Computed values

We ran GFN1-xTB (tight binding) on laitakarite (Bi4Se3) in R-3m (+2% biaxial strain in the (10-10) plane, other dimensions held) and found that its energy relative to the unstrained structure is 10.71 meV per atom and its ⟨σ_∥⟩ (tension positive) is 2.821 GPa.

When ZrTiZnGa in I-4m2 (ε_biax = -1.2% in the (001) plane) is calculated with PET-OMat-S (machine-learned potential), the energy relative to the unstrained structure is 1.828 meV per atom and the ⟨σ_∥⟩ (tension positive) is -1.353 GPa.

When SrAg₂SnS₃Se in P1 (+1.5% uniaxial deformation along [010]) is calculated with PET-OMat-S (machine-learned potential), the energy relative to the unstrained structure is 0.353 meV per atom and the axial stress under uniaxial loading (tensile positive) is 0.273 GPa.

We ran GGA-PBEsol on 27H-SiC (ε_biax = +0.5% in the (0001) plane) and found that its energy relative to the unstrained structure is 0.952 meV per atom and its ⟨σ_∥⟩ (tension positive) is 2.923 GPa.

We ran MACE-MPA-0 (machine-learned potential) on Ti₅CrMn₆ in Immm (+1.5% uniaxial deformation along [010]) and found that its energy relative to the unstrained structure is 2.380 meV per atom and its axial stress under uniaxial loading (tensile positive) is 3.852 GPa.

When Cr₅Ge₃C in P6₃/mcm (-2.4% uniaxial deformation along [0001]) is calculated with PET-OMat-S (machine-learned potential), the energy relative to the unstrained structure is 5.481 meV per atom and the axial stress under uniaxial loading (tensile positive) is -6.196 GPa.

When ThSi2-type YSi2 in I41/amd (+3.6% biaxial strain in the (001) plane) is calculated with GGA-PBEsol (remark: doubtful), the energy relative to the unstrained structure is 10.25 meV per atom.

We ran PET-OMAD-S (machine-learned potential) on Ta₅Nb₂ in I4/mmm (ε_biax = -3% in the (001) plane) and found that its energy relative to the unstrained structure is 14.96 meV per atom and its ⟨σ_∥⟩ (tension positive) is -5.495 GPa.

When LaOsAl₄ in Pmma (ε_biax = -1.2% in the (010) plane) is calculated with MACE-MPA-0 (machine-learned potential), the energy relative to the unstrained structure is 2.783 meV per atom and the ⟨σ_∥⟩ (tension positive) is -1.956 GPa.

When zinc-blende HgSe in F-43m (+3.6% shear strain between [110] and [001]) is calculated with AM05, the energy relative to the unstrained structure is 2.365 meV per atom and the τ is 0.726 GPa.

We ran r²SCAN on Sc2TeS in R3m (-1% biaxial strain in the (10-10) plane) and found that its energy relative to the unstrained structure is 2.481 meV per atom and its ⟨σ_∥⟩ (tension positive) is -1.814 GPa.

We ran MACE-MPA-0 (machine-learned potential) on TaWMoN3 in R3 (+1.5% uniaxial strain along [0001], other dimensions held) and found that its energy relative to the unstrained structure is 5.666 meV per atom and its axial stress under uniaxial loading (tensile positive) is 11.49 GPa.